First-principles data

Calculations on a 2D slab of SnPt2S2Te3Se (uniaxial Δa/a0 = +2.4%, with a the shortest lattice vector) with r²SCAN+rVV10 (remark: doubtful) yield a mean electron mass of 1.12 m_e.

Calculations on CuPt-ordered InGaAs2 in R3m, rhombohedral (biaxially strained by +1% in the (0001) plane) with PET-OMAD-S (machine-learned potential) yield a volume of 25.9 Å³/atom.

With CHGNet 0.3.0 (machine-learned potential), we obtain for TiV4Mo in F-43m, cubic ([001] axis strained uniaxially by -1.6%) an energy relative to the unstrained cell of 0.835 meV/atom and a uniaxial stress, positive in tension of -1.008 GPa.

With DFT (PBEsol), we obtain for HfZrSe4 in P-4m2, tetragonal a density of 7.025 g/cm³, a mean distance to the nearest neighbour of 2.661 Å, a lattice constant a of 4.572 Å, a lattice constant c of 6.622 Å and a mean distance from the Zr site to its 4 nearest neighbours of 2.664 Å.

With rev-vdW-DF2+U, we obtain for Ti3VO8 in Cm, monoclinic a largest spin moment on one atom of 1.006 μB.

With BLYP, we obtain for a sheet of Ga4TeSeS2 a hole mass (harmonic mean over directions) of 0.251 m_e.

With HSE06@PBE, we obtain for SnGeO3 in Cm, monoclinic (remark: doubtful: the step to a band edge, which was taken from another method's bands, may not hold here) a theoretical smallest direct gap of 0.468 eV.

With SevenNet-l3i5 (machine-learned potential), we obtain for GeZrO4 in P2_1/m, monoclinic ([010] axis strained uniaxially by +2%) an energy relative to the unstrained cell of 2.288 meV/atom and a uniaxial stress, positive in tension of 2.994 GPa.

With MACE-MPA-0 (machine-learned potential), we obtain for YLuSi2O7 in C2 a volume of 13.1 Å³/atom.

Calculations on SnSiS4 in F-43m with DFT (PBE) yield an energy of formation of 0.14 eV/atom.

With DFT (PBEsol), we obtain for Al2PAs in P3m1, trigonal (biaxially strained by -4.5% in the (11-20) plane) (remark: doubtful) a mean electronic relative permittivity of 9.130 and a long-wavelength refractive index (mean over directions) of 3.022.

With GLLB-SC, we obtain for InAlSb2 in Cm, monoclinic (biaxially strained by +1.5% in the (010) plane) a theoretical smallest direct gap of 0.830 eV.

Calculations on InAl2BP4 in P3m1, trigonal ([0001] axis strained uniaxially by +0.75%) with r2SCAN meta-GGA yield a lattice constant a of 3.767 Å, a lattice constant c of 12.78 Å, a density of 3.209 g/cm³, a mean distance to the nearest neighbour of 2.259 Å, a shortest distance from Al to its first shell of neighbours of 2.336 Å and a longest distance from Al to its first shell of neighbours of 2.392 Å.

With DFT-LDA, we obtain for InAuSb2 in P-4m2, tetragonal a lowest optical phonon at the zone centre (negative if imaginary) of 32.14 cm⁻¹.

With DFT (PBE), we obtain for Zr3O in R32, rhombohedral ([0001]–[1-100] shear strain: +0.75%) a density of states within about 0.4 eV of the Fermi level of 0.653 states/eV per atom, an energy relative to the unstrained cell of 0.234 meV/atom and a shear stress of 0.552 GPa.

Calculations on a 2D slab of Hf3SnS8 with DFT (PBE) yield an ionization energy of 6.66 eV.